DFT results

CeInGa2I6 (R3) | r2SCAN+U | site moments (Ce): 1.03 μB
NiRhPd4 (C2/m) | DFT-r2SCAN | site moments (Ni): 1.21 μB | site moments (Rh): 1.04 μB
Bi$_6$MnSe$_{10}$ (No. 166) | r2SCAN+rVV10 | site moments (Mn): 4.46 μB
Fe$_5$Ge$_2$ (No. 12) | DFT-r2SCAN | site moments (Ge): -0.07 μB